{"compound": "reaction Mo((CH3)3CN)2(N(CH3)2)2* → Mo((CH3)3CN)2(N(CH3)2)* + N(CH3)2* on Mo(110) precovered with 4.6 H per nm²", "system": "1.75 nm² cell", "method": "RPBE//rev-vdW-DF2", "transition-state energy relative to the adsorbed reactant [eV]": 0.63, "transition-state energy referenced to the vapor-phase reactant [eV]": 0.30, "transition-state energy relative to that on the clean surface, both referenced to the gas phase [eV]": 0.09}
{"compound": "gas-phase electron-impact dissociative ionization SO₂Cl + e⁻ → O⁺ + SOCl + 2e⁻", "method": "B2GP-PLYP-D3(BJ)//ωB97X-D3(BJ)", "remark": "not checked against measurements", "thermochemical reaction threshold ΔE(0 K) [eV]": 17.20}
{"compound": "amorphous InGaZnO4", "system": "Ga atom (bonded to 5 O; 2.94 Å from the defect) at interstitial H (charge +1; as a hydroxyl; nearest metals Ga at 2.5 Å, In at 2.6 Å, In at 2.7 Å, In at 2.9 Å and Ga at 2.9 Å)", "method": "r2SCAN", "remark": "such values missed their lab check; a learned potential made the glass; includes a lasting rearrangement of the glass; the sign means little, as η is near 1", "C_Q(⁷¹Ga) [MHz]": -10.4, "asymmetry parameter η of the electric field gradient tensor": 0.95}
{"compound": "amorphous Al₂O₃ with a surface OH density of 7.2 nm⁻²", "system": "N atom (in C10H31N5Ta; bonded to H, 2 C and Ta; donating an H bond to O) of reacted Ta(NMe2)5 (turned into C10H31N5Ta (with H from the slab, on O)), coverage 0.45 per nm²", "method": "PBEsol ΔSCF on r2SCAN+rVV10 geometries", "remark": "its lab check passed, but had no case like this; one small patch, and a learned potential made the glass; the surface is metastable, as it has a lower form; other products may be lower", "N 1s XPS binding energy referred to the vacuum level of the surface before adsorption and calibrated to a single measured peak [eV]": 404.55}
{"compound": "quartz-type GeO₂", "system": "In_Ge", "method": "r2SCAN with HSE06 band edges + a polaron self-interaction correction", "remark": "the host's gap may be too narrow; the carriers probably lie mostly on the host's atoms; this method missed its lab check", "trap level Et − Ev (-/0) [eV]": 2.34, "trap depth Ec − Et (-/0) [eV]": 3.14}
{"compound": "AsI⁻ formation by gas-phase elimination of atomic I from AsI₂⁻", "method": "ωB97M-V//ωB97X-D3(BJ)", "remark": "not checked against measurements; a ground state's spin is unsure", "reaction energy for dissociation at 0 K [eV]": 2.46}
{"compound": "AlSb", "space_group": "F-43m, #216", "system": "Cᵢ", "method": "DD-RSH-CAM", "remark": "a lower state may be missing; a charge may not be stable; this method missed its lab check on levels", "ZPL energy for hole capture by the -1 charge state [eV]": 1.02}
{"compound": "monolayer WS₂ with an adsorbed Ta_5 cluster", "system": "lowest form found, unreacted with the surface", "method": "r2SCAN+rVV10", "remark": "this method missed its lab check; rests on an intact structure that is metastable against reacting with the surface; the program warned about an electronic state", "energy to remove one atom from the cluster as an isolated adatom [eV]": 3.56}
{"compound": "TiN", "space_group": "Fm-3m", "system": "step along [010] on the (100) surface, unreconstructed, one layer high, from the vicinal (601) surface with terraces 12.6 Å wide, mean over the N atoms with 5 neighbours within 2.53 Å", "method": "PBEsol", "atomic shift from the bulk-truncated position perpendicular to the vicinal plane (positive toward the vacuum) [Å]": 0.04, "average relative bond-length change Δd/d_bulk [%]": -0.2}
{"compound": "zinc-blende Si₀.₅Ge₀.₅", "space_group": "F-43m, #216", "system": "Re_Si, an ordered alloy, net spin 1 μB at charge 0 and 0 μB at charge -1", "method": "HSE06", "remark": "such values missed their lab check", "FWHM at 0 K of the luminescence from electron capture by a centre of charge 0 [eV]": 0.08, "photoluminescence linewidth at 0 K for recombination of a valence-band hole with the defect in charge state -1 [eV]": 0.08}
{"compound": "Ga vacancy near the interface of Al2O3 on GaN(0001)", "system": "4.2 Å into the GaN from interface 2, the N face, (000-1), of GaN against Al2O3, at a site bonded to 4 N", "method": "HSE06", "remark": "one site in one model; the defect moves or rebonds away from this site", "total spin magnetic moment (q = +4) [μB]": 1, "closest N–N distance across the vacancy at charge +4 [Å]": 1.42, "largest Hirshfeld atomic magnetic moment, on N, in charge state +4 [μB]": 0.42}
{"compound": "gas-phase dissociative ionization e⁻ + Si(iBu)F2 → SiF2⁺ + iBu + 2 e⁻", "method": "B2GP-PLYP-D3(BJ)//ωB97X-D3(BJ)", "remark": "not checked against measurements", "thermochemical reaction threshold ΔE(0 K) [eV]": 12.31}